Calculated properties

Task: estimate the r²SCAN+rVV10 result for a top Al atom (originally bonded to 2 O and 2 F) carrying 3 Me2amd (the surface has 3 F fewer; Me2amd = N,N'-dimethylacetamidinate) on amorphous Al2O3 surface with an F coverage of 7.2 nm⁻² (1.11 nm² cell) (remark: crowded by its periodic images; one patch of a glass that a learned potential made; the surface is metastable, as it has a lower form).
Answer: Bader charge on Al 2.55 e, total ligand charge by Bader partitioning -2.49 e, outward shift of the Al atom 1.83 Å, shortest Al-surface bond distance, d_min 1.78 Å and number of bonds anchoring the aluminum atom to the surface that remain 1

Task: estimate the r²SCAN+rVV10 result for a top Al atom (originally bonded to 5 F) carrying 1 C2H5 (the surface has 1 F fewer) on 5-coordinate surface site on α-AlF3(01-12) (1.92 nm² cell) (remark: a state may be metastable).
Answer: Bader charge on Al 2.60 e, total ligand charge by Bader partitioning -0.73 e, outward shift of the Al atom 0.35 Å, shortest Al-surface bond distance, d_min 1.82 Å and number of bonds anchoring the aluminum atom to the surface that remain 5